Computed values

With r2SCAN ΔSCF on r2SCAN+rVV10 geometries, we obtain for a surface Ni atom (bonded to 9 Ni, and to N of the adsorbate; 0.1 Å above the adsorbate-free surface's top heavy atom) beside the adsorbed product of the step NH3 → NH2* + H* (NH3 dissociates at a bond to H) on pristine nickel (111) substrate (coverage 1.20 per nm²) (remark: its calibration, in a metal, may not carry over; the product may have lower forms; about the mean of a spin-split line) an E_B(Ni 2p3/2) (E_F = 0, calibrated to one experimental line) of 852.33 eV.